Simulation summary

Compound	Symmetry	Case	Method	Remark	Result
Ti2C	P42/mnm	-	DFT-PBEsol	-	ρ(300 K) 25.3 uOhm cm
orthorhombic TaRh$_{2}$B$_{4}$	Immm	+1.5% uniaxial strain along [001]	r²SCAN+D3(BJ)+SOC	-	mean density of states in a window of roughly ±0.2 eV centred on E$_{F}$ 0.209 states/eV per atom; strain energy E$_{s}$ 2.938 meV per atom; σ (uniaxial, tension positive) 6.827 GPa
orthorhombic Tl$_{2}$SBr$_{3}$Cl$_{3}$	Fmm2	-	DFT-r2SCAN	doubtful	orientationally averaged effective hole mass (harmonic average) 1.671 m_0
monoclinic Ca$_{2}$AuIn$_{3}$	Cm	-	DFT-PBEsol	-	mean density of states in a window of roughly ±0.2 eV centred on E$_{F}$ 0.375 states/eV per atom; Voigt–Reuss–Hill shear modulus 26.54 GPa; polycrystalline Young's modulus (Hill) 68.25 GPa; unscreened plasma energy averaged over polarisation directions 3.948 eV; ⟨ρλ⟩ (orientational average) 22.05 10⁻¹⁶ Ω m²; Poisson's ratio (Voigt–Reuss–Hill average) 0.286
tetragonal ScGaAlN$_{3}$	I4mm	-	DFT-r2SCAN	doubtful	electron effective mass m* 0.31 m_0
monoclinic LiCuGa$_{2}$Se$_{2}$S$_{2}$	C2	-	DFT-PBEsol	-	K$_{0}$ 59 GPa
TaWV2Ge2	P4mm	-	DFT-HSE06	-	E$_{f}$ -0.28 eV/atom
monoclinic Ca$_{5}$B$_{3}$O$_{9}$F	Cm	+0.75% uniaxial strain along [010]	DFT-r2SCAN	-	longest F–X distance (X = first-shell neighbor) 2.460 Å; average transverse strain -0.196 %